DFT results

Task: estimate the DFT (PBEsol) result for SOD-MgO (remark: doubtful: it includes the strain energy of another functional's geometry).
Answer: total energy with respect to the NaCl-type structure 195.7 meV per atom

Q: What does WC give for GeS (No. 194) (remark: doubtful: it includes the strain energy of another functional's geometry)?
A: The total energy with respect to the NaCl-type structure is 98.39 meV per atom.